| compound | space group | case | method | longest In–X distance (X = first-shell neighbor) [Å] | relative volume change [%] |
|---|---|---|---|---|---|
| InCuO | #15 | at p = 4 GPa | r²SCAN | 2.377 | -7.346 |